Simulation summary

compound	space group	case	method	remark	result
diamond cubic Si	No. 227	As_Si–Si_i, total spin moment of 1 μB in the +2 charge state and 0 μB in the +1 charge state, with a metastable structure in the +1 charge state	DD-r2SCAN	one charge is never the lowest (negative U); it has rearranged away from the named sites; the pair isn't bound at some charges; such values missed their lab check	full width at half maximum of the emission band at 0 K for electron capture at charge +2 0.12 eV
HfSiO4	No. 141	F_O, net spin moment: 1 μB for charge 0, 0 μB for charge -1	r²SCAN	one charge is never the lowest (negative U); such values missed their lab check	full width at half maximum of the emission band at 0 K for hole capture at charge -1 0.71 eV
cubic InP	No. 216	Bi_In, net spin moment: 1 μB for charge +1, 0 μB for charge 0	HISS	such values missed their lab check	full width at half maximum of the emission band at 0 K for electron capture at charge +1 0.16 eV; full width at half maximum of the emission band at 0 K for hole capture at charge 0 0.15 eV
4H-SiC	No. 186	Ge_Si–Mg_Si, Si_h–Si_k site pair, M(q = 0) = 2 μ_B, M(q = -1) = 1 μ_B	r²SCAN	the pair isn't bound at some charges; such values missed their lab check	full width at half maximum of the emission band at 0 K for electron capture at charge 0 0.30 eV
m-HfO2	-	Nb_Hf–H_i, net spin moment: 0 μB for charge 0, 1 μB for charge -1	r²SCAN	the host also self-traps holes; such values missed their lab check	full width at half maximum of the emission band at 0 K for hole capture at charge -1 0.51 eV
m-ZrO2	-	Tc_Zr, net spin moment: 1 μB for charge -4, 0 μB for charge -5	DD-r2SCAN	one charge is never the lowest (negative U); the host also self-traps holes; such values missed their lab check	full width at half maximum of the emission band at 0 K for hole capture at charge -5 0.50 eV
beta-Si3N4	-	B_Si–O_N, at the N site with 3 Si neighbors (average distance 1.74 Å), spin moment 1 μB in the -1 charge state and 0 μB in the -2 charge state, with the -1 charge state in a metastable structure	HSE06	one charge is never the lowest (negative U); the pair isn't bound at some charges; such values missed their lab check	full width at half maximum of the emission band at 0 K for hole capture at charge -2 0.77 eV
beta-Ga2O3	-	C_O–Vac_O, 3-fold Ga-coordinated O site (mean distance 1.91 Å) and 4-fold Ga-coordinated O site (mean distance 2.01 Å), total magnetic moment 0 μB for q = +2 and 1 μB for q = +1, metastable configuration for q = +2	DD-r2SCAN	one charge is never the lowest (negative U); such values missed their lab check	full width at half maximum of the emission band at 0 K for electron capture at charge +2 0.54 eV
HfZrO4	Pc	Fe on Hf's site, net spin 5 μB at charge -1 and 4 μB at charge -2	HSE06	the host also self-traps holes; such values missed their lab check	full width at half maximum of the emission band at 0 K for hole capture at charge -2 0.55 eV
α-Al2O3	No. 167	N_i, total spin moment of 1 μB in the 0 charge state and 0 μB in the -1 charge state, with a metastable structure in the -1 charge state	DD-r2SCAN	such values missed their lab check	full width at half maximum of the emission band at 0 K for electron capture at charge 0 0.85 eV; full width at half maximum of the emission band at 0 K for hole capture at charge -1 0.83 eV
2H-AlN	-	Pd_Al, net spin moment: 2 μB for charge -1, 1 μB for charge -2	r²SCAN	such values missed their lab check	full width at half maximum of the emission band at 0 K for electron capture at charge -1 0.43 eV; full width at half maximum of the emission band at 0 K for hole capture at charge -2 0.45 eV
wurtzite GaN	No. 186	Ca_Ga–Mn_Ga, net spin moment: 4 μB for charge -1, 5 μB for charge -2	HISS	the pair isn't bound at some charges; such values missed their lab check	full width at half maximum of the emission band at 0 K for hole capture at charge -2 0.45 eV
2H-MoS2	No. 194	C_S, net spin moment: 0 μB for charge 0, 1 μB for charge -1	HISS	such values missed their lab check	full width at half maximum of the emission band at 0 K for hole capture at charge -1 0.14 eV
ZB GaAs	-	Te_As–Vac_Ga, net spin moment: 1 μB for charge -1, 0 μB for charge -2	r²SCAN	depends on the cell's size; such values missed their lab check	full width at half maximum of the emission band at 0 K for electron capture at charge -1 0.10 eV; full width at half maximum of the emission band at 0 K for hole capture at charge -2 0.08 eV
bixbyite Y2O3	-	Bi_Y, Y site type: 6 × O at mean 2.28 Å, spin polarization 0 μB at q = +2 and 1 μB at q = +1	HISS	one charge is never the lowest (negative U); such values missed their lab check	full width at half maximum of the emission band at 0 K for electron capture at charge +2 0.74 eV
diamond (C)	-	Zn_C, net spin moment: 1 μB for charge -1, 0 μB for charge -2	HSE06	such values missed their lab check	full width at half maximum of the emission band at 0 K for electron capture at charge -1 0.23 eV; full width at half maximum of the emission band at 0 K for hole capture at charge -2 0.22 eV